compound & symmetry & system & functional & remark & result \\
\hline
unimolecular decomposition of BHFCl(g) to BHCl(g) and F(g) & - & - & PBE0-D3(BJ)//ωB97X-D3(BJ) & not checked against measurements & BDE(0 K) 7.04 eV \\
amorphous SiO$_{2}$ with a methylated surface, used as a model of SiOCH, having 2.8 Si-CH$_{3}$ and 1.4 OH per square nanometer & - & hexafluoroacetylacetone (enol) adsorbed, in-plane cell area 1.45 nm² & r2SCAN+rVV10 & one patch of a glass that a learned potential made; the slab may have a lower form & minimum O(molecule)–H(surface) distance 1.85 Å; sum of the Bader net atomic charges over the adsorbed molecule -0.01 e \\
clean Ru(0001) surface & - & reaction Ta(NtBu)(NMe2)3 → Ta(NtBu)(NMe2)2* + NMe2* (Ta(NtBu)(NMe2)3 = (tert-butylimido)tris(dimethylamido)tantalum) at a full inhibitor layer of (dimethylamino)trimethylsilane (bound by SiMe3(NMe2) → SiC5H14N* + ½ H2; 1.9 per nm²), less one molecule per cell,, in-plane cell area 1.57 nm² & r2SCAN+rVV10 & an unconfirmed saddle & interatomic distance between the reacting tantalum and nitrogen atoms at the transition state 2.40 Å; interatomic distance between the reacting tantalum and ruthenium atoms at the transition state 2.69 Å; interatomic distance between the reacting nitrogen and ruthenium atoms at the transition state 3.05 Å \\
diffusion of the interstitial H along the Σ3 (112)[1-10] symmetric tilt grain boundary in CsCl-type IrAl & - & - & DFT-r2SCAN & not checked against measurements & ΔE$_{m}$ ([1-10]) 0.88 eV; ΔE$_{m}$ ([11-1]) 1.09 eV; lowest-direction migration energy relative to bulk 0.31 eV; migration barrier in the easiest direction minus the bulk's, plus the segregation energy -0.73 eV \\
CuAu-I ordered InGaAs$_{2}$ & P-4m2 & $\mathrm{Sn_{In}}$ center, In and Ga in alternate (001) planes (the real alloy is mostly random), charge +1, atom: In with 4 As at 2.62 to 2.65 Å, 4.2 Å from the defect & DFT-r2SCAN & - & net Bader charge on In in the ground state 0.71 e; Δq$_{Bader}$(In) relative to the pristine bulk 0.00 e \\
In-Ga-Zn oxide (amorphous, 1:1:4 metal atomic ratio) & - & Zn atom (with a share of the trapped electrons; neighbours O at 1.94 and 2.06 Å; nearest metal Zn at 2.50 Å; 1.07 Å from the defect) at an O vacancy holding one H (charge -1; as H on metal; the missing O was bonded to 4 Zn; nearest metals Zn at 1.1 Å, Zn at 1.6 Å, Zn at 2.2 Å, Zn at 3.2 Å and Zn at 3.3 Å) & HSE06 on r2SCAN geometries & such values missed their lab check; a learned potential made the glass; metals trap two of the electrons, and in HSE06 such forms are almost never as stable as charge +1; includes a lasting rearrangement of the glass & ⁶⁷Zn quadrupole coupling constant (C_Q) 40.7 MHz; EFG asymmetry parameter η 0.72 \\
two-atom system of uncharged Ag and La in free space & - & most stable electronic state found within the spin-unrestricted approach & scalar-relativistic r2SCAN & - & ⟨S²⟩ at 0.8 Å 6.01; ⟨S²⟩ at 0.9 Å 2.02; ⟨S²⟩ at 1 Å 2.02; ⟨S²⟩ at 1.1 Å 2.03; ⟨S²⟩ at 1.2 Å 2.03; ⟨S²⟩ at 1.3 Å 2.03 \\
reaction SeH(NCO)(g) + e⁻ → SeH(g) + NCO⁻(g) & - & - & B2GP-PLYP-D3(BJ)//ωB97X-D3(BJ) & not checked against measurements & thermodynamic threshold energy at 0 K -1.05 eV \\
wurtzite Al$_{0.67}$Sc$_{0.33}$N with substitutional Be (4.17% of cations) and substitutional O (4.17% of anions) & - & no applied stress, one SQS realization with cell contents Al$_{30}$Sc$_{16}$Be$_{2}$N$_{46}$O$_{2}$ & r2SCAN+rVV10 & this method missed its lab check & electromechanical coupling coefficient k_t² 22.3 % \\
melt-quenched amorphous InGaZnO$_{4}$ (quench rate 270 K/ps) & - & Ga atom (bonded to 4 O; 3.28 Å from the defect) at interstitial H (charge -1; as a hydroxyl; nearest metals Ga at 2.5 Å, Zn at 2.6 Å, Ga at 2.6 Å, In at 2.8 Å and Ga at 3.0 Å) & HSE06 on r2SCAN geometries & such values missed their lab check; a learned potential made the glass; metals trap two of the electrons, and in HSE06 such forms are almost never as stable as charge +1; includes a lasting rearrangement of the glass & nuclear quadrupole coupling constant C_Q of ⁷¹Ga 16.6 MHz \\
clean W(110) surface & - & tetrakis(dimethylamido)zirconium adsorbed on a full inhibitor layer of acetic acid (bound by AcOH → C2H3O2* + ½ H2; 7.4 per nm²), less one molecule per cell,, in-plane cell area 1.48 nm² & rev-vdW-DF2//r2SCAN+rVV10 & not checked against measurements & molecular adsorption energy (negative if bound) -0.46 eV \\
(2×1) phase of H-capped Si(001) & - & reaction SiH3CH3(g) + H* → SiH2CH3* + H2(g) (exchange with a surface group; the two bonds swap partners) at a surface Ge atom next to Si, A$_{cell}$ = 2.36 nm² & transition-state theory on HSE06-D3(BJ)//r2SCAN+rVV10 with a CCSD(T) cluster correction & not checked against measurements & log10 of the rate constant (s⁻¹) for reaction from the adsorbed state at 800 °C 2.0 \\
bimolecular gas-phase addition step H$_{2}$O + MoO$_{2}$F$_{2}$ → MoO(OH)$_{2}$F$_{2}$ & - & - & CCSD(T)//ωB97X-D3(BJ) & not checked against measurements; its basis overbinds saddles with such heavy atoms, so the barrier is probably too low & activation enthalpy at 298 K relative to the separated reactants on the singlet surface 66.4 kJ/mol \\
monoclinic (P21/c) HfO2 with Nd on 18.8% of the cation sites and compensating vacancies on 4.69% of the O sites & - & stress-free, one quasi-random Hf26Nd6O61 cell & DFT-r2SCAN & not checked against measurements; the polar phase is strongly distorted & total energy relative to the ferroelectric orthorhombic phase (Pca21) -6.5 meV per formula unit \\
4H-silicon carbide & - & $\mathrm{Ti_{i}}$ center, 4H polytype, charge +3, spin 1/2, about Cs symmetry, nucleus: Si with 4 C at 1.77 to 2.13 Å and 1 Ti at 2.23 Å, 2.23 Å from the atom with the most spin & r2SCAN on HSE06 geometries & a mean over unlike nuclei or directions & ∫(ρ↑ − ρ↓) dV over the atom's Voronoi cell 0.043 electrons \\
reaction Ru(acac)3* + H* → Ru(acac)2* + Hacac* on Ru/Si-terminated CsCl-type RuSi(110) & - & Hacac: acetylacetone (enol), acac: acetylacetonate & harmonic transition-state theory on rev-vdW-DF2 & this method missed its lab check on barriers; the path may rise further; only an estimate, as no saddle converged & lg(k$_{f}$/s⁻¹) at 200 °C, site-normalised, unit coverages -1.5; lg(k$_{f}$/s⁻¹) at 300 °C, site-normalised, unit coverages 1.1; lg(k$_{f}$/s⁻¹) at 400 °C, site-normalised, unit coverages 3.0; log10 of the reverse rate coefficient in s⁻¹ per surface site at 300 °C, for unit coverages of the reacting species -10.2 \\
gas-phase reaction Ge(NiPr2)4 → GeH(NiPr2)3 + iPrN=CMe2 & - & - & PBE0-D3(BJ) & not checked against measurements & Δ‡H at 298 K (one step) 256.4 kJ/mol; entropy of activation at 298 K and 1 bar (one step) 7 J/(mol K) \\
CH$_{3}$NCH(ads) on CoSi$_{2}$(111) with Si termination & - & - & rev-vdW-DF2 & - & net adsorbate charge (Bader partitioning of the electron density) -0.64 e; adsorption-induced work function change at a coverage of one adsorbate per 1.12 nm² -0.83 eV; highest harmonic vibrational frequency of the adsorbate 3025 cm⁻¹ \\
clean Si(001)-2×1 & - & band of the rock of CH3 bonded to Si (mixed with the twist of SiH2 bonded to C and Ge; the higher in wavenumber of 2 such; one mode per cell) at the reacting site after the step SiH3CH3(g) → SiH2CH3* + H* (at neighbouring atoms of two dimers in one row (bare Si and bare Ge)), 2.4 nm² cell & DFT-PBEsol & the product may have lower forms & harmonic vibrational wavenumber ν̃ 849 cm⁻¹ \\
Ti at the Σ5 (210)[001] symmetric tilt grain boundary of Ir (fcc) & - & substituted for Ir, areal solute concentration 3.03 atoms/nm² & PBEsol + spin-orbit coupling + Landauer transport & the same calculation in r2SCAN missed its lab check on pure metals' clean boundaries; may not be converged & solute-induced increase in specific grain boundary resistance 0.223 fΩ m²; resistance-area product 0.719 fΩ m²; mean reflection coefficient for electrons 58.5 %; Landauer G/A 0.8130 ×10¹⁵ S/m² \\
α-AlF$_{3}$ (01-12) surface with one additional AlF$_{3}$ unit on it & - & reaction Al* + 3 F* + CH4(g) → AlF2(CH3)(g) + HF(g) at the added Al atom (originally bonded to 5 F), 1.92 nm² slab cell & r2SCAN+rVV10 & this method missed its lab check on which materials etch & ΔE$_{rxn}$ per atom removed (overall reaction) 5.28 eV \\
clean TiSi$_{2}$(001) with the C54 structure & - & reaction [C2H5O]* + HfCl4 → Cl* + [C2H5O]HfCl3 at a full inhibitor layer of ethanol (bound by EtOH → C2H5O* + H*; 5.1 per nm²), in-plane cell area 1.57 nm² & optB88-vdW//r2SCAN+rVV10 & not checked against measurements; the slab has a lower form & E$_{TS}$ relative to the separated reactants 0.37 eV; activation energy from the adsorbed state 0.83 eV; reaction energy to the adsorbed products, relative to the separated reactants 0.34 eV; ΔE, separated reactants → separated products 0.25 eV \\
second intermediate in the aqueous cleavage of the Ga-N bond of Ga(OH)2(H2O)-NHGa(OH)2(H2O) (a cluster model of GaN) by HF2⁻ with NH4⁺ & - & 3 further explicit waters, etchant at 1 mol/L, its parts already together, a path on which the metal first binds the new group; at this point: with the bond whole and a new group other than water on the metal & ωB97M-V/SMD//B3LYP-D4 & - & Wiberg bond index (WBI) for the Ga-N bond to the departing group 0.52; IAO net charge q(Ga) of the central atom 1.37 e; IAO-derived partial atomic charge on the N being displaced -0.95 e \\
reaction Ir(Cp)* + H* → Ir* + CpH* on Si-terminated IrSi(011) (axes b < a < c) & - & - & harmonic transition-state theory on r2SCAN+rVV10//rev-vdW-DF2 & the same calculation in rev-vdW-DF2 missed its lab check on barriers; only an estimate, as no saddle converged & lg(k$_{f}$/s⁻¹) at 200 °C, site-normalised, unit coverages -18.3; lg(k$_{f}$/s⁻¹) at 300 °C, site-normalised, unit coverages -13.1; lg(k$_{f}$/s⁻¹) at 400 °C, site-normalised, unit coverages -9.5; log10 of the reverse rate coefficient in s⁻¹ per surface site at 300 °C, for unit coverages of the reacting species 0.5 \\